{"compound": "rhombohedral GaZn₂IrSc₄", "space_group": "R3̄m", "method": "r²SCAN", "Ga quadrupolar coupling constant C_Q (absolute value) [MHz]": 8.04, "highest nuclear quadrupole resonance frequency of gallium [MHz]": 4.02}
{"compound": "tetragonal MoWTa₂", "space_group": "P4/mmm", "method": "r²SCAN", "Mo quadrupolar coupling constant C_Q (absolute value) [MHz]": 0.126, "highest nuclear quadrupole resonance frequency of molybdenum [MHz]": 0.038}